Calculated properties

compound, symmetry, system, theory, result
PtRh4Ti5, "P4/mmm, tetragonal", -, PET-OMat-S (machine-learned potential), lowest optical phonon at the zone centre (negative if imaginary) 46.40 cm⁻¹
V2WMo, Fm-3m, at 3 GPa, HSE06, lowest optical phonon at the zone centre (negative if imaginary) 189.0 cm⁻¹
Ta4WMo, P4/mmm, -, PBEsol, lowest optical phonon at the zone centre (negative if imaginary) 47.55 cm⁻¹; resistivity from phonons at 300 K (in the basal plane) 9.037 μΩ cm; resistivity from phonons at 300 K (along c) 16.63 μΩ cm; electron-phonon coupling constant λ 0.534; electrons' mean free path at 300 K 7.301 nm
MgNaO2Rb, "C2/c, monoclinic", "+3% biaxial strain in the (001) plane, other dimensions held", r2SCAN, lowest optical phonon at the zone centre (negative if imaginary) 52.21 cm⁻¹; mean electronic relative permittivity 2.826; long-wavelength refractive index (mean over directions) 1.681
CdIr2Sn2, P-3m1, +2% biaxial strain in the (0001) plane, CHGNet 0.3.0 (machine-learned potential), lowest optical phonon at the zone centre (negative if imaginary) -47.28 cm⁻¹
GeO4Ti, "Cmmm, orthorhombic", on the lattice of HfGeO4, LDA, lowest optical phonon at the zone centre (negative if imaginary) -137.2 cm⁻¹
Fe6GeSn, "P4/mmm, tetragonal", -, PET-OMat-S (machine-learned potential), lowest optical phonon at the zone centre (negative if imaginary) 114.4 cm⁻¹
Mo2Si2TiZr, "I4mm, tetragonal", -, HSE06, lowest optical phonon at the zone centre (negative if imaginary) 146.6 cm⁻¹